{"formula": "LiMgAuSn", "sg": "F-43m, no. 216", "xc": "HSE06 + SOC", "Seebeck coefficient S (undoped, DOS scattering, 300 K) [μV/K]": 4, "Seebeck coefficient S (undoped, DOS scattering, 600 K) [μV/K]": 9, "Seebeck coefficient S (undoped, DOS scattering, 900 K) [μV/K]": 15}
{"formula": "K2EuF6", "sg": "Immm", "case": "at 300 K", "xc": "DFT (r2SCAN)", "frequency ω at which the normalized cumulative κL reaches 50% [cm-1]": 45, "frequency ω at which the normalized cumulative κL reaches 90% [cm-1]": 146}